DFT results

At the r2SCAN ΔSCF level, a Mo atom (bonded to 1 O at 2.23 Å, 9 Mo at 2.65 to 3.32 Å and 1 Al at 2.71 Å; bonded to the added Al; in the electrode's outer plane) at Al on Mo's site (in the electrode's outer plane) in a stack of m-HfO₂(010) between Mo(110) electrodes (remark: atoms' shifts narrowly missed their lab check; one small model of the interface) shows a core-level Mo 3d binding-energy shift (relative to the same atom without the defect) of -0.16 eV.

At the r2SCAN ΔSCF on HSE06+D3(BJ) geometries level, a Mo atom (bonded to 5 S at 2.38 to 2.39 Å and 1 Cl at 2.45 Å; bonded to the added Cl; 3.1 Å into the monolayer MoS2 from the other interface) at Cl on S's site with added H (charge +2; 0.6 Å into the monolayer MoS2 from the interface) in a stack of amorphous HfO₂ on single-layer MoS₂ (remark: atoms' shifts narrowly missed their lab check; one small model of the interface) shows a core-level Mo 3d binding-energy shift (relative to the same atom without the defect) of 0.59 eV.

At the PBEsol ΔSCF on r2SCAN geometries level, Mo on In's site next to interstitial O in bixbyite In2O3 (Ia-3) (charge +3, on the In site with 6 O at 2.13 to 2.23 Å, atom: Mo with 7 O at 1.84 to 2.10 Å, part of the defect) (remark: such values missed their lab check, which had only other elements; less sure, as charge may have moved towards the hole) shows a core-level Mo 3d binding-energy shift (relative to Mo on In's site at charge +3) of 0.06 eV.